Formula & Case & Functional & Remark & Result \\
\hline
ligand substitution in water (C$_{7}$H$_{4}$O$_{3}$²⁻ + [Fe(H$_{2}$O)$_{6}$]³⁺ ⇌ [Fe(C$_{7}$H$_{4}$O$_{3}$)(H$_{2}$O)$_{4}$]⁺ + 2 H$_{2}$O) & ligand, in any protonation state: salicylate & LC-ωPBE-D3(BJ)/SMD//B3LYP-D4 with no outer waters & the same calculation in ωB97M-V/SMD missed its lab check; the method's mean absolute error on like measurements is 10.4 log units & log10 K$_{assoc}$ at T = 25 °C 39.7 \\
ligand substitution in water (C$_{2}$O$_{4}$²⁻ + [V(H$_{2}$O)$_{6}$]³⁺ ⇌ [V(C$_{2}$O$_{4}$)(H$_{2}$O)$_{4}$]⁺ + 2 H$_{2}$O) & ligand, in any protonation state: oxalate & ωB97M-V/SMD//B3LYP-D4 with no outer waters & this method missed its lab check; the method's mean absolute error on like measurements is 9.3 log units & log10 K$_{assoc}$ at T = 25 °C 24.7; standard-state reaction Gibbs free energy (25 °C) -141.3 kJ mol⁻¹ \\
[Cu(C$_{5}$H$_{7}$O$_{2}$)(H$_{2}$O)$_{4}$]⁺(aq) + C$_{5}$H$_{7}$O$_{2}$⁻(aq) ⇌ [Cu(C$_{5}$H$_{7}$O$_{2}$)$_{2}$(H$_{2}$O)$_{2}$](aq) + 2 H$_{2}$O & ligand, in any protonation state: acetylacetonate & r2SCAN-D4/SMD//B3LYP-D4 with no outer waters & the same calculation in ωB97M-V/SMD missed its lab check; the method's mean absolute error on like measurements is 10.1 log units & log10 K$_{assoc}$ at T = 25 °C 14.6 \\
aqueous equilibrium [Sc(H2O)7]³⁺ + Cl⁻ ⇌ [ScCl(H2O)5]²⁺ + 2 H2O & - & ωB97M-V/C-PCM//B3LYP-D4 with no outer waters & the same calculation in ωB97M-V/SMD missed its lab check & log10 K$_{assoc}$ at T = 25 °C 11.4 \\
[Rh(NH$_{3}$)$_{4}$(H$_{2}$O)$_{2}$]³⁺ + NH$_{3}$ ⇌ [Rh(NH$_{3}$)$_{5}$(H$_{2}$O)]³⁺ + H$_{2}$O in water & - & r2SCAN-D4/SMD//B3LYP-D4 with 12 explicit outer waters & the same calculation in ωB97M-V/SMD missed its lab check; the method's mean absolute error on like measurements is 2.9 log units & log10 K$_{assoc}$ at T = 25 °C 8.3 \\
ligand-exchange equilibrium [Ce(H$_{2}$O)$_{8}$]³⁺ + C$_{9}$H$_{6}$NO⁻ ⇄ [Ce(C$_{9}$H$_{6}$NO)(H$_{2}$O)$_{6}$]²⁺ + 2 H$_{2}$O in aqueous medium & ligand, in any protonation state: 8-hydroxyquinolinate & LC-ωPBE-D3(BJ)/SMD//B3LYP-D4 with no outer waters & the same calculation in ωB97M-V/SMD missed its lab check; the method's mean absolute error on like measurements is 10.4 log units & log10 K$_{assoc}$ at T = 25 °C 15.2 \\
complexation reaction [Cr(C$_{2}$O$_{4}$)(H$_{2}$O)$_{4}$]⁺ + C$_{2}$O$_{4}$²⁻ → [Cr(C$_{2}$O$_{4}$)$_{2}$(H$_{2}$O)$_{2}$]⁻ + 2 H$_{2}$O in water & ligand, in any protonation state: oxalate & PBE0-D3(BJ)/SMD//B3LYP-D4 with no outer waters & the same calculation in ωB97M-V/SMD missed its lab check; the method's mean absolute error on like measurements is 10.0 log units; a structure keeps a stray imaginary mode & log10 K$_{assoc}$ at T = 25 °C 20.6 \\
the aqueous equilibrium [Pd(H2O)4]²⁺ + I⁻ ⇌ [PdI(H2O)3]⁺ + H2O & - & ωB97M-V/SMD//B3LYP-D4 with 12 explicit outer waters & this method missed its lab check; the method's mean absolute error on like measurements is 2.5 log units; a structure keeps a stray imaginary mode & log10 K$_{assoc}$ at T = 25 °C 7.0; standard-state reaction Gibbs free energy (25 °C) -40.1 kJ mol⁻¹ \\
complex-formation step [Cd(H$_{2}$PO$_{4}$)(H$_{2}$O)$_{5}$]⁺ + H$_{2}$PO$_{4}$⁻ → [Cd(H$_{2}$PO$_{4}$)$_{2}$(H$_{2}$O)$_{4}$] + H$_{2}$O in aqueous medium & ligand, in any protonation state: phosphate & ωB97M-V/SMD//B3LYP-D4 with no outer waters & this method missed its lab check; the method's mean absolute error on like measurements is 9.3 log units & log10 K$_{assoc}$ at T = 25 °C 7.2; standard-state reaction Gibbs free energy (25 °C) -40.9 kJ mol⁻¹ \\
[Au(C$_{2}$H$_{5}$NO$_{2}$)(OH)(H$_{2}$O)$_{2}$]²⁺ + C$_{2}$H$_{4}$NO$_{2}$⁻ = [Au(C$_{2}$H$_{4}$NO$_{2}$)$_{2}$]⁺ + 3 H$_{2}$O (aqueous) & ligand, in any protonation state: glycinate & PBE0-D3(BJ)/SMD//B3LYP-D4 with no outer waters & the same calculation in ωB97M-V/SMD missed its lab check; the method's mean absolute error on like measurements is 10.0 log units & log10 K$_{assoc}$ at T = 25 °C 37.5 \\
displacement of one H$_{2}$O from aqueous [Mo(H$_{2}$O)$_{6}$]³⁺ by SO$_{4}$²⁻ to form [Mo(SO$_{4}$)(H$_{2}$O)$_{5}$]⁺ & ligand, in any protonation state: sulfate & ωB97M-V/C-PCM//B3LYP-D4 with no outer waters & the same calculation in ωB97M-V/SMD missed its lab check & log10 K$_{assoc}$ at T = 25 °C 28.5 \\
complex-formation step [Fe(CN)$_{2}$(H$_{2}$O)$_{4}$]⁺ + CN⁻ → [Fe(CN)$_{3}$(H$_{2}$O)$_{3}$] + H$_{2}$O in aqueous medium & ligand, in any protonation state: cyanide & ωB97M-V/SMD//B3LYP-D4 with 12 explicit outer waters & this method missed its lab check; the method's mean absolute error on like measurements is 2.5 log units & log10 K$_{assoc}$ at T = 25 °C 10.1 \\
formation of [V(H$_{3}$SiO$_{4}$)(H$_{2}$O)$_{5}$]²⁺ from [V(H$_{2}$O)$_{6}$]³⁺ and H$_{3}$SiO$_{4}$⁻ in aqueous solution with release of H$_{2}$O & ligand, in any protonation state: silicate & ωB97M-V/SMD//B3LYP-D4 with 12 explicit outer waters & this method missed its lab check; the method's mean absolute error on like measurements is 2.5 log units & log10 K$_{assoc}$ at T = 25 °C 6.7; standard-state reaction Gibbs free energy (25 °C) -38.5 kJ mol⁻¹ \\
aqueous equilibrium [Ce(H2O)9]⁴⁺ + Br⁻ ⇌ [CeBr(H2O)8]³⁺ + H2O & - & LC-ωPBE-D3(BJ)/SMD//B3LYP-D4 with no outer waters & the same calculation in ωB97M-V/SMD missed its lab check; the method's mean absolute error on like measurements is 10.4 log units & log10 K$_{assoc}$ at T = 25 °C 7.4 \\
equilibrium [Hg(H$_{2}$O)$_{6}$]²⁺ + C$_{10}$H$_{12}$N$_{2}$O$_{8}$⁴⁻ ⇌ [Hg(C$_{10}$H$_{12}$N$_{2}$O$_{8}$)(H$_{2}$O)]²⁻ + 5 H$_{2}$O in aqueous solution & ligand, in any protonation state: ethylenediaminetetraacetate & PBE0-D3(BJ)/SMD//B3LYP-D4 with no outer waters & the same calculation in ωB97M-V/SMD missed its lab check; the method's mean absolute error on like measurements is 10.0 log units & log10 K$_{assoc}$ at T = 25 °C 45.3 \\
complexation reaction [Cu(C$_{2}$H$_{4}$NO$_{2}$)$_{2}$(H$_{2}$O)] + C$_{2}$H$_{4}$NO$_{2}$⁻ → [Cu(C$_{2}$H$_{4}$NO$_{2}$)$_{3}$]⁻ + H$_{2}$O in water & ligand, in any protonation state: glycinate & PBE0-D3(BJ)/SMD//B3LYP-D4 with no outer waters & the same calculation in ωB97M-V/SMD missed its lab check; the method's mean absolute error on like measurements is 10.0 log units & log10 K$_{assoc}$ at T = 25 °C 2.1 \\
complexation reaction [Ce(C$_{3}$H$_{2}$O$_{4}$)(H$_{2}$O)$_{8}$]⁺ + C$_{3}$H$_{2}$O$_{4}$²⁻ → [Ce(C$_{3}$H$_{2}$O$_{4}$)$_{2}$(H$_{2}$O)$_{4}$]⁻ + 4 H$_{2}$O in water & ligand, in any protonation state: malonate & ωB97M-V/C-PCM//B3LYP-D4 with no outer waters & the same calculation in ωB97M-V/SMD missed its lab check & log10 K$_{assoc}$ at T = 25 °C 18.5 \\
[Cu(H$_{2}$O)$_{4}$]⁺(aq) + C$_{5}$H$_{10}$NO$_{2}$S⁻(aq) ⇌ [Cu(C$_{5}$H$_{10}$NO$_{2}$S)(H$_{2}$O)$_{2}$](aq) + 2 H$_{2}$O & ligand, in any protonation state: L-methioninate & r2SCAN-D4/SMD//B3LYP-D4 with 12 explicit outer waters & the same calculation in ωB97M-V/SMD missed its lab check; the method's mean absolute error on like measurements is 2.9 log units & log10 K$_{assoc}$ at T = 25 °C 11.7 \\
[VO(H$_{2}$O)$_{5}$]²⁺ + C$_{5}$H$_{7}$O$_{2}$⁻ = [VO(C$_{5}$H$_{7}$O$_{2}$)(H$_{2}$O)$_{3}$]⁺ + 2 H$_{2}$O (aqueous) & ligand, in any protonation state: acetylacetonate & r2SCAN-D4/SMD//B3LYP-D4 with 12 explicit outer waters & the same calculation in ωB97M-V/SMD missed its lab check; the method's mean absolute error on like measurements is 2.9 log units; a structure keeps a stray imaginary mode & log10 K$_{assoc}$ at T = 25 °C 14.6 \\
the aqueous equilibrium [Pd(NO3)(H2O)3]⁺ + NO3⁻ ⇌ [Pd(NO3)2(H2O)2] + H2O & ligand, in any protonation state: nitrate & ωB97M-V/SMD//B3LYP-D4 with 12 explicit outer waters & this method missed its lab check; the method's mean absolute error on like measurements is 2.5 log units & log10 K$_{assoc}$ at T = 25 °C 2.0; standard-state reaction Gibbs free energy (25 °C) -11.2 kJ mol⁻¹ \\
aqueous complex formation ([VO(H$_{2}$O)$_{5}$]^2+ + H$_{3}$SiO$_{4}$^- = [VO(H$_{3}$SiO$_{4}$)(H$_{2}$O)$_{4}$]^+ + H$_{2}$O) & ligand, in any protonation state: silicate & ωB97M-V/SMD//B3LYP-D4 with 12 explicit outer waters & this method missed its lab check; the method's mean absolute error on like measurements is 2.5 log units; a structure keeps a stray imaginary mode & log10 K$_{assoc}$ at T = 25 °C 9.6; standard-state reaction Gibbs free energy (25 °C) -54.6 kJ mol⁻¹ \\
aqueous complexation equilibrium Cu(H$_{2}$O)$_{4}$⁺ + C$_{10}$H$_{8}$N$_{2}$ = Cu(C$_{10}$H$_{8}$N$_{2}$)(H$_{2}$O)$_{2}$⁺ + 2 H$_{2}$O & ligand, in any protonation state: 2,2′-bipyridine & ωB97M-V/SMD//B3LYP-D4 with no outer waters & this method missed its lab check; the method's mean absolute error on like measurements is 9.3 log units & log10 K$_{assoc}$ at T = 25 °C 10.1; standard-state reaction Gibbs free energy (25 °C) -57.6 kJ mol⁻¹ \\
the aqueous equilibrium [Hg(C2H5NO2)(OH)(H2O)]⁺ + C2H4NO2⁻ ⇌ [Hg(C2H4NO2)2] + 2 H2O & ligand, in any protonation state: glycinate & PBE0-D3(BJ)/SMD//B3LYP-D4 with 12 explicit outer waters & the same calculation in ωB97M-V/SMD missed its lab check; the method's mean absolute error on like measurements is 3.3 log units & log10 K$_{assoc}$ at T = 25 °C 11.2 \\